Simulation summary

r²SCAN+rVV10 on rescaled r²SCAN geometries run on aluminium (Fm-3m), bound vacancy–phosphorus pair, P adjacent to 12 Al (remark: not checked against measurements) finished: vacancy trapping energy of interstitial phosphorus neglecting zero-point energy (positive when trapping is favorable) = 2.81 eV, energy released when the vacancy captures an interstitial P atom (positive if exothermic, with r²SCAN zero-point correction) = 2.85 eV
PBEsol on rescaled r²SCAN geometries run on titanium (P63/mmc), bound vacancy–phosphorus pair, P adjacent to 12 Ti (remark: not checked against measurements) finished: vacancy trapping energy of interstitial phosphorus neglecting zero-point energy (positive when trapping is favorable) = 3.22 eV, energy released when the vacancy captures an interstitial P atom (positive if exothermic, with r²SCAN zero-point correction) = 3.25 eV
RPBE on rescaled r²SCAN geometries run on trinickel aluminide (Pm-3m), P bound to the Al vacancy, P adjacent to 12 Ni (remark: not checked against measurements; run without spin, though r2SCAN would give the crystal moments) finished: vacancy trapping energy of interstitial phosphorus neglecting zero-point energy (positive when trapping is favorable) = 3.15 eV, energy released when the vacancy captures an interstitial P atom (positive if exothermic, with r²SCAN zero-point correction) = 3.21 eV
r²SCAN+rVV10 on rescaled r²SCAN geometries run on tantalum(IV) carbide (Fm-3m), P bound to the C vacancy, P adjacent to 6 Ta (remark: not checked against measurements; the small cell strains the interstitial, raising its energy) finished: vacancy trapping energy of interstitial phosphorus neglecting zero-point energy (positive when trapping is favorable) = 5.61 eV, energy released when the vacancy captures an interstitial P atom (positive if exothermic, with r²SCAN zero-point correction) = 5.61 eV